bare (001) surface of C54-TiSi2, surface Ti atom (bonded to 8 Si, and to N of the adsorbate; 0.2 Å above the adsorbate-free surface's top heavy atom; one of 2 alike) beside intact adsorbed SiH2(NEt2)2, adsorbate coverage of 0.64 per nm² by PBEsol ΔSCF on r2SCAN+rVV10 geometries (remark: its lab check passed, but had no case like this; the thin slab distorts; the surface is metastable, as it has a lower form; partly dissociated, with a bond stretched by over 18%; its calibration, in a metal, may not carry over) => Ti 2p3/2 binding energy (referenced to the Fermi level, calibrated to one measured line) 454.08 eV
the gas-phase dissociative ionization e⁻ + Ti(O)H2 → Ti(O)H + H⁺ + 2 e⁻ by B2GP-PLYP-D3(BJ)//ωB97X-D3(BJ) (remark: not checked against measurements) => thermodynamic threshold energy at 0 K 16.27 eV
gaseous Y(OMe)3, name: trimethoxoyttrium by ωB97M-V//ωB97X-D3(BJ) => ΔE_relax (cation, neutral geometry → cation geometry) -0.66 eV, ΔE for anion relaxation from the neutral equilibrium structure -0.16 eV
titanium trialuminide (Al3Ti) (I4/mmm), randomly distributed Ti_Al substitutional defects, DO22 structure, 3.1 defects/100 lattice sites = 4% of Al positions, stationary atoms, avg. over all directions by PBEsol + Kubo-Greenwood (remark: not checked against measurements) => ρ_0 76.9 μΩ·cm, residual resistivity per unit defect concentration 25 μΩ cm per % of sites
Rh(Me-amd)(CO)2 adsorbed on Si-terminated MnP-type RhSi(011) (axes b < a < c), Me-amd: N,N'-dimethylacetamidinate by r2SCAN+rVV10//rev-vdW-DF2 (remark: the same calculation in rev-vdW-DF2 missed its lab check; some starts fell apart, so it may be short-lived) => E_ads (negative if bound) -4.01 eV, formation energy relative to Rh(s), CH4(g), NH3(g), H2O(g) and H2(g) 6.37 eV
initially clean Si(111)-(2×2) adatom–rest-atom surface after adsorption of 2.6 H atoms per nm², 1.53 nm² surface cell by rev-vdW-DF2//r2SCAN+rVV10 (remark: a rebuilt layer, which a real surface needn't reach; r2SCAN+rVV10 missed its lab check on level shifts) => vacuum level offset between the modified and unmodified surfaces (modified minus unmodified), referenced to the bulk-like region of the slab -0.18 eV
a-In–Ga–Zn–O with cation ratio In:Ga:Zn = 4:2:3, O atom (bonded to 3 In and 1 Ga; to 2 In and 1 Ga without the defect; 2.43 Å from the defect) at interstitial H (charge -1; as H on metal; nearest metals In at 1.9 Å, Ga at 2.0 Å, Ga at 2.1 Å, Ga at 2.8 Å and Zn at 3.4 Å) by LAK on r2SCAN geometries (remark: such values missed their lab check; a learned potential made the glass; usually not the lowest form at this charge) => ¹⁷O quadrupole coupling C_Q (eQV_zz/h) -4.30 MHz
the reaction BH2Cl* → BHCl* + H* on Ni(111) by optB88-vdW//rev-vdW-DF2 (remark: not checked against measurements) => reaction energy for separately adsorbed reactants and products -0.24 eV
B-doped rocksalt Al0.75Sc0.25N with 4.17% of the cation sites substituted, cell and ions relaxed to zero stress, single Al34Sc12B2N48 SQS cell by DFT-LDA (remark: the same calculation in HSE06 missed its lab check) => calculated energy gap (counting any defect levels) 1.7 eV
SiOCH modeled as methylated amorphous SiO2 with 2.8 Si-CH3 and 1.4 OH groups per nm², following O-H* + MoO2Br2 → O-MoO2Br* + HBr, reaction MoO2Br* + H2 → MoHO2* + HBr, A = 1.45 nm², P = 10 Pa by transition-state theory on r2SCAN+rVV10 (remark: not checked against measurements; one patch of a glass that a learned potential made; the slab may have a lower form) => log10 of the site-normalized net reaction rate in s⁻¹ at 150 °C, with competing channels neglected -14.7, log10 of the site-normalized net reaction rate in s⁻¹ at 250 °C, with competing channels neglected -11.4, log10 of the site-normalized net reaction rate in s⁻¹ at 350 °C, with competing channels neglected -9.2, log10 of the site-normalized net reaction rate in s⁻¹ at 450 °C, with competing channels neglected -7.6
adsorbed PO on Mo(321) by rev-vdW-DF2 => smallest bond length between O of the adsorbate and Mo of the surface 2.15 Å, smallest bond length between P of the adsorbate and Mo of the surface 2.38 Å, internal O-P bond length of the adsorbate 1.76 Å
3R-MoS2 (R3m), interstitial Na by DD-RSH-CAM (remark: a lower state may be missing; this method missed its lab check) => highest stable charge q 1 e, lowest stable net charge 0.00 e
reaction H2O* + Cl* → HCl* + OH* on Al-terminated θ-CuAl2(001) by r2SCAN+rVV10//rev-vdW-DF2 (remark: not checked against measurements) => reaction energy for separately adsorbed reactants and products 0.37 eV
hydrogen-occupied oxygen vacancy (one H) in a-In-Ga-Zn-O, metal atomic ratio In:Ga:Zn = 1:4:1, avg. over sites by r2SCAN + transition-state theory (remark: a learned potential made the glass; not checked against measurements) => order of magnitude (log10) of the per-second rate of the lowest-barrier H hop among the metals at 100 °C, charge state +1 -13.4, order of magnitude (log10) of the per-second rate of the lowest-barrier H hop among the metals at 250 °C, charge state +1 -5.7, order of magnitude (log10) of the per-second rate of the lowest-barrier H hop among the metals at 400 °C, charge state +1 -1.5
HfO2(-111) (monoclinic, hydroxylated, 2.3 terminal OH nm⁻² + 2.3 bridging OH nm⁻²), C atom (in C7H9Ru; bonded to H, 2 C and Ru; one of 4 alike) of the adsorbed product of the step O-H* + Ru(EtCp)(dmpd) → O-Ru(EtCp)* + Hdmpd (dmpd = 2,4-dimethylpentadienyl), adsorbate coverage of 0.76 per nm² by PBEsol ΔSCF on r2SCAN+rVV10 geometries (remark: not checked against measurements; the product may have lower forms) => core-level C 1s binding-energy shift (relative to C bonded to H, 2 C and Ru in gaseous Ru(EtCp)(dmpd), 1.42, 1.43 and 2.20 Å from its heavy neighbours) 0.01 eV
reaction CH3C* → CH3* + C* on Si-terminated ZrSi2(021) (axes c < a < b) by harmonic transition-state theory on optB88-vdW//rev-vdW-DF2 (remark: the same calculation in rev-vdW-DF2 missed its lab check on barriers) => decadic logarithm of the forward rate coefficient in s⁻¹ at 200 °C -2.7, decadic logarithm of the forward rate coefficient in s⁻¹ at 300 °C 0.0, decadic logarithm of the forward rate coefficient in s⁻¹ at 400 °C 1.9, log10 of the reverse rate constant in s⁻¹ at 300 °C, per site at unit coverages -4.5
TiO2 (rutile, P4₂/mnm, clean (110) surface), etch step *OH + *OH → *O + H2O(g) (H2O forming from OH and a neighbouring OH; once the site has reacted with 2 HBr), 1.15 nm² surface cell by transition-state theory on r2SCAN+rVV10 (remark: not checked against measurements; sensitive to the slab's thickness; the initial surface may have a lower form; the products lie above the transition state) => log10 of the first-order rate constant k (s⁻¹) for crossing the barrier at 25 °C -10.4, log10 of the first-order rate constant k (s⁻¹) for crossing the barrier at 250 °C -0.3, log10 of the first-order rate constant k (s⁻¹) for crossing the barrier at 600 °C 5.0
NO at an selenium site in freestanding monolayer 2H-MoSe2 by r2SCAN+rVV10 (remark: the same atoms are lower as another defect; not checked against measurements) => formation energy when neutral (from N2 gas, O2 gas and solid Se) 0.99 eV
single Y adatom on a free-standing pristine GaS monolayer, relaxed adsorption geometry by r2SCAN+rVV10 (remark: this method missed its lab check) => atom-to-midplane distance of the sheet 3.91 Å
Nb_Ni defect 1.7 Å beneath the Ni/Si-terminated (111) surface of NiSi, unit cell with b < a < c by BEEF-vdW on rescaled rev-vdW-DF2 geometries (remark: the same calculation in rev-vdW-DF2 missed its lab check on pure metals; metastable, as a structure with a displaced host atom lies lower) => Nb_Ni defect formation energy (μ_Nb from solid Nb, μ_Ni from ferromagnetic bulk Ni) 1.22 eV, E_seg (vs. equivalent site 4.0 Å deep, negative when this site is preferred) -0.31 eV
V vacancy on Al/V-terminated D022 Al3V(112), ideal bulk termination by RPBE (remark: the same calculation in r2SCAN missed its lab check on pure metals' adatoms; a lower path may exist; uses lower magnetic states in which it wasn't relaxed; this ideal face wouldn't be stable in equilibrium) => migration barrier along [11-1] 3.91 eV, effective diffusion barrier along [11-1], formation energy plus migration barrier, stoichiometric crystal at 300 °C 4.11 eV
low-k OSG Si-O scission by OH⁻(aq) with N(CH3)4⁺(aq) (cluster model Si(CH3)(OH)2-OSiH3), extra explicit H2O: 3, etchant: 1 mol/L, preassociated, mechanism: associative by ωB97M-V/SMD//B3LYP-D4 (remark: this method missed its lab check) => ΔE‡_elec(gas) contribution to ΔG‡ (25 °C) 53.0 kJ/mol, implicit solvation term in ΔG‡ (25 °C) -4.5 kJ/mol, zero-point component ΔE_ZPE of the Gibbs activation energy at 25 °C 4.1 kJ/mol, thermal enthalpy term in the activation free energy at 25 °C -6.6 kJ/mol, ΔG‡ − ΔH‡ at 25 °C (entropic term, −TΔS‡) 15.2 kJ/mol
gas-phase negative ion formation via e⁻ + RhCl(PF3) → Rh(PF3)⁻ + Cl by r2SCAN-D4//ωB97X-D3(BJ) (remark: not checked against measurements; a ground state's spin is unsure) => thermodynamic threshold energy at 0 K 1.91 eV
bare copper(111), methanethiol adsorbed, 0.88 nm² supercell by r2SCAN+rVV10 => Δμ_z of the cell on adsorption, with z along the outward normal and positive meaning positive end outward 0.48 e Å, work function change upon adsorption -0.98 eV, ΔE_ZPE of adsorption 0.03 eV, ΔS_ads^harm at 250 °C, 1 bar -146 J/(mol K)
CC(O)O* → CO2* + C* on Ru(0001) by r2SCAN+rVV10//rev-vdW-DF2 (remark: the same calculation in rev-vdW-DF2 missed its lab check) => forward activation barrier from the adsorbed reactant 0.46 eV
gas-phase reaction TiCp2Cl2 + H2O → TiCpCl2(OH) + CpH by PBE0-D3(BJ) => absolute value of the TS imaginary frequency 1159 cm-1, breaking O-H bond length in the transition state 1.268 Å, breaking Ti-C bond length in the transition state 3.737 Å, d_TS(C-H), forming bond 1.363 Å, d_TS(Ti-O), forming bond 1.939 Å
180° polarization domain wall on (21-30) in wurtzite-structure MgS, IDB*-type boundary kinked every 2½ cells, advancing by displacement of its kinks, biaxially strained by -3% in the plane normal to the polar axis by r2SCAN+rVV10 => ⟨d(Mg)⟩ in the domain interior 2.419 Å, mean bond length of Mg at the wall 2.412 Å, avg. Mg bond length, DW migration TS 2.407 Å
InGaZnO4 in a low-density amorphous state at 5.24 g/cm³, O atom (bonded to 3 In; 3.07 Å from the defect) at an O vacancy holding two H (charge 0; as two H on metals; the missing O was bonded to 2 Ga and 1 Zn; nearest metals Ga at 1.7 Å, Ga at 1.9 Å, Zn at 3.4 Å, In at 3.9 Å and Ga at 4.1 Å) by HSE06 on r2SCAN geometries (remark: such values missed their lab check; a learned potential made the glass) => ¹⁷O quadrupole coupling C_Q (eQV_zz/h) 4.60 MHz
SiH2(NHtBu)2 adsorbed on bare α-Al2O3(0001), undissociated, 0.73 molecules/nm² by r2SCAN+rVV10 (remark: partly dissociated, with a bond stretched by over 18%; a bond of the surface opens) => Q_Bader(adsorbate), net 0.01 e, ΔE_vac on adsorption -0.50 eV
ordered Sc0.125Al0.875N (Cm), silicon atom occupying a nitrogen lattice site, alloy with ordered site occupancy, 2a crystallographic site with 4 adjacent aluminum atoms, 1.94 Å away on average by DD-RSH-CAM => shortest Si–Al separation, defect charge 0 2.28 Å, Si dopant offset from the lattice site at q = 0 0.12 Å, shortest Si–Al separation, defect charge -1 2.27 Å, Si dopant offset from the lattice site at q = -1 0.07 Å
the aqueous conversion of [MoO3(C9H6NO)(H2O)]⁻ (distorted octahedral, singlet, ligand bound by 1 phenolic O and 1 ring N) to [MoO3(C9H6NO)]⁻ (trigonal bipyramidal, singlet, ligand bound by 1 phenolic O and 1 ring N), balanced by liquid water; ligand, in any protonation state: 8-hydroxyquinolinate by LC-ωPBE-D3(BJ)/SMD//B3LYP-D4 with no outer waters (remark: not checked against measurements) => ΔG°(25 °C) -15.5 kJ/mol
interstitial hydrogen close to the interface of a-HfO2 on 1L MoS2, 0.3 Å into the monolayer MoS2 from interface 1, bonded to 1 O at charge +1, bonded to 1 Hf at charge -1 by HISS (remark: one site in one model; shallow levels aren't counted) => stable net charge for a Fermi energy anywhere between the band edges of the MoS2 monolayer 1 e